{"formula": "orthorhombic magnesium metaborate", "sg": "Pbcn", "xc": "r2SCAN", "distance to the next valence band [eV]": 0.00}
{"formula": "CsCl-type LiPd", "sg": "Pm-3m", "xc": "r2SCAN", "reflectance (450 nm) [%]": 55, "reflectance (550 nm) [%]": 58, "reflectance (633 nm) [%]": 57, "reflectance (650 nm) [%]": 58}
{"formula": "tetragonal manganese gallium sulfide", "sg": "I-42m", "xc": "r2SCAN", "elastic constant (C11) [GPa]": 73.6, "elastic constant (C12) [GPa]": 52.7, "elastic constant (C13) [GPa]": 29.7, "elastic constant (C33) [GPa]": 63.0, "elastic constant (C44) [GPa]": 26.4, "elastic constant (C66) [GPa]": 53.1}
{"formula": "tetragonal K2BiAlTe4 (potassium bismuth aluminum telluride)", "sg": "I-42m", "xc": "r2SCAN shifted to the HSE06 gap + SOC", "theoretical onset above band gap [eV]": 0.66, "onset of direct absorption at 10 per μm [eV]": 1.51, "direct absorption at 589 nm [per μm]": 10, "efficiency of an ideal solar cell 0.5 μm thick by direct absorption [%]": 13.3}